First-principles data

According to hybrid DFT (HSE06), the (100) surface plane of RbMgSb (P4/nmm) (17.0 Å thin film) has a VBM depth below vacuum of 3.73 eV.
At the SevenNet-l3i5 (machine-learned potential) level, Ti4Ru5Ge (P4/mmm) shows a B0 of 255 GPa.
According to hybrid DFT (HSE06), the (110) surface plane of Y2CuO4 (Cmce) (12.3 Å thin film) has a computed Eg of 0.00 eV.
According to EAM (force field), Fe5Co2Ni5 (C2/m) has a Voigt–Reuss–Hill shear modulus of 51.89 GPa, a Young's modulus (Voigt–Reuss–Hill average) of 139.2 GPa, a highest zone-center phonon frequency of the computed cell of 304.9 cm⁻¹, a Poisson's ratio (Voigt–Reuss–Hill average) of 0.341, a polycrystalline longitudinal sound velocity of 5.037 km/s and a vt (polycrystal) of 2.473 km/s.
At the DFT-LDA level, V2MoFe (Fm-3m) (remark: doubtful) shows an average vF of 2.252 10⁵ m/s.
According to r²SCAN+SOC, the (0001) surface of ScPd3Au3 (R-3) (9.3 Å film) has a workfunction of 4.83 eV.
According to PET-MAD-S 1.6 (machine-learned potential), Ca2Mg2CuSe5 (Imm2) has a formation energy of -1.43 eV/atom.
According to hybrid DFT (HSE06), In(Al) in PdAl2 (Fm-3m) (1 out of 32) has a substitutional energy of 0.55 eV.
According to r²SCAN+rVV10, the (110) surface plane of half-Heusler TiNiGe (11.9 Å thin film) has an E_vac − E_CBM of 4.07 eV.
According to DFT (r2SCAN), the (11-20) surface plane of SrIn2P2 (R-3m) (6.1 Å thin film) has an E_vac − E_CBM of 3.65 eV.
According to DFT (PBEsol), NbIr5Ga4 (P4/mmm) has a lowest zone-centre optic mode frequency (negative when imaginary) of 47.03 cm⁻¹.
According to r²SCAN+SOC, Vac(Zr)^× in Sc2ZrS3 (P63/mmc) (supercell of 36 atoms) has a density of states within about 0.4 eV of the Fermi energy of 0.480 states/eV per atom.